Computed values

rutile TiO2 in P42/mnm, vanadium (V, which isn't a vacancy) on Ti's site, charge -1, spin 1, about D2h symmetry, nucleus: V with 6 O at 2.00 to 2.01 Å, part of the defect and with the most spin; r2SCAN on HSE06 geometries (remark: transition-metal guests' couplings missed their lab check; the orbital term is left out, and may be large); Fermi contact contribution to the ⁵¹V hyperfine coupling -89.2 MHz; b(⁵¹V) (A∥ = a + 2b) 26.3 MHz